Computed values

- amorphous Ta2O5 with 4.7 OH per nm², etch step *Ta + *OH + HI(g) → *Ta-I + H2O(g) (HI turning OH into H2O), at a site with one Ta that starts bonded to O at 1.86, O at 1.90, O at 1.93, O at 1.97, O at 2.16 and O at 2.17 Å, 1.27 nm² cell: r2SCAN+rVV10 (remark: one patch of a glass that a learned potential made; the saddle covers only a later part of the step; the surface is metastable, as it has a lower form; charges from the smooth valence density) Bader charge Q$_{B}$ (reacting Ta, TS) 2.94 e, Bader charge Q$_{B}$ (reacting O, TS) -1.34 e, Bader charge Q$_{B}$ (reacting I, TS) -0.65 e, Bader charge Q$_{B}$ (reacting H, TS) 0.66 e